First-principles data

YNi4As2 (No. 136); PBE; V/N: 14 Å3/atom
CaO2 (No. 139), in the SrO2 lattice; AM05; calculated smallest direct gap: 2.715 eV
PbSiO3 (No. 221), biaxially strained by +1.6% in the (111) plane, cell otherwise fixed; PBE+SOC; electron band mass: 0.26 m0
Sc2InGaO6 (No. 1), P1-ordered, unlike-pair fraction 57%; PBEsol; electron band mass: 0.39 m0
BaReO3 (No. 186); MACE-MPA-0 (machine-learned potential) (remark: doubtful: it relaxed to a cell whose proportions differ from the given one's by over 8%); V/N: 15 Å3/atom
MgCd2ZnO4 (No. 6), +3.6% (001) biaxial strain; PBEsol; longest O bond length in the first coordination shell: 2.225 Å; εzz (z normal to the (001) plane): -4.017 %
fluorite-type MgF2; PBE; lowest optical phonon frequency at Γ (imaginary shown as negative): 234.2 cm-1
GeSi3 (No. 156), at 0.5 gigapascals; PBEsol; volume change: -0.555 %